Simulation summary

Compound & Space group & Theory & Result \\
\hline
MgIn₂GeO₆ & No. 146 & r2SCAN & elastic constant C11 326 GPa; elastic constant C12 142 GPa; elastic constant C13 86.3 GPa; elastic constant C33 235 GPa; elastic constant C44 79.9 GPa; elastic constant C14 13.2 GPa \\
Rb₂NaCo(CN)₆ & No. 14 & r2SCAN & elastic constant C11 27.6 GPa; elastic constant C12 20.0 GPa; elastic constant C13 12.4 GPa; elastic constant C22 35.8 GPa; elastic constant C23 12.7 GPa; elastic constant C33 37.5 GPa \\
YAg₂InO₄ & No. 164 & r2SCAN & elastic constant C11 175 GPa; elastic constant C12 69.7 GPa; elastic constant C13 82.7 GPa; elastic constant C33 289 GPa; elastic constant C44 9.5 GPa; elastic constant C14 -1.2 GPa \\
Sr₆Al₇O₁₆ & No. 220 & r2SCAN & elastic constant C11 175 GPa; elastic constant C12 62.6 GPa; elastic constant C44 46.4 GPa \\
C13H13N3O2 & P21 & r²SCAN+rVV10 & elastic constant C11 14.1 GPa; elastic constant C12 10.4 GPa; elastic constant C13 9.9 GPa; elastic constant C22 18.5 GPa; elastic constant C23 11.1 GPa; elastic constant C33 21.5 GPa \\
Zr₆Co₅Ru & No. 65 & r2SCAN & elastic constant C44 64.9 GPa; elastic constant C55 64.9 GPa; elastic constant C66 73.8 GPa \\
BaTiV₂O₈ & No. 12 & r2SCAN & elastic constant C46 -6.9 GPa \\
NaMg₂(SO₃)₂(OH)·H₂O & No. 2 & r²SCAN+rVV10 & elastic constant C11 150 GPa; elastic constant C12 33.8 GPa; elastic constant C13 26.8 GPa; elastic constant C22 71.5 GPa; elastic constant C23 37.1 GPa; elastic constant C33 94.2 GPa \\